| Crystal | Symmetry | System | Theory | Result | experiment |
|---|---|---|---|---|---|
| GaIn2As3 | I-4m2 | (100) surface plane, 8.4 Å thick film | DFT (LDA) | VBM depth below vacuum 4.9 eV | - |
| Ga3P2As | Cm | neutral Ga vacancy (site 4 of 6), cell size N_atoms = 36 | SCAN | total spin magnetic moment of the cell 1 μB; max. atomic spin moment m_s 0.178 μB | - |
| Cu3Sb | - | (100) film, about 9 Å thick, with Ag for the outermost Cu | DFT-PBE | DOS near E_F (about ±0.2 eV) 0.307 states/eV per atom | - |
| VMoN2 | P63/mmc | (11-20) surface, 6.9 Å film | AM05 | DOS near E_F (about ±0.2 eV) 0.603 states/eV per atom | - |
| Al3In3AsSb5 | Pmm2 | - | DFT-PBEsol | calculated largest E_g near the Fermi energy 0.361 eV; calculated energy separation between the highest filled and lowest empty states 0.361 eV | - |
| zinc-blende MgSe | F-43m | (110) surface plane, 12.6 Å thick film | RPBE | electron affinity χ 3.2 eV | - |
| E-phase NiTiSi | - | (001) surface plane, 7.0 Å thick film | DFT (LDA) | calculated electronic band gap 0.0 eV | - |
| L10 NiFe | P4/mmm | (110) surface, 10.5 Å film | EAM (force field) | E_surf 1.9 J/m² | - |
| Rb3CsH4 | Pm-3m | - | DFT-PBEsol | harmonic mean of the directional hole effective masses 0.718 m₀; modulus of rigidity (Hill average) 8.55 GPa; Young's modulus (Voigt–Reuss–Hill average) 20.68 GPa; ω_max(Γ) of the simulation cell 596.7 cm^-1; mixing enthalpy with respect to Fm-3m RbH and Fm-3m CsH 9.328 meV/atom; Poisson's ratio (Hill) 0.209 | - |
| Na2Te | Fm-3m | (311) surface, 8.7 Å film | DFT (LDA) | electron affinity χ 2.5 eV | - |
| PdCdLi2 | Fm-3m | neutral Pd on the Cd site, cell size N_atoms = 32 | DFT-r2SCAN | DOS near E_F (about ±0.4 eV) 0.293 states/eV per atom | - |
| Al2O3 | R3m | (11-20) surface plane, 7.6 Å thick film | DFT-PBEsol | calculated E_g (direct) 3.324 eV | bulk Al2O3 (α (sapphire), R-3c): band gap = 8.8 eV |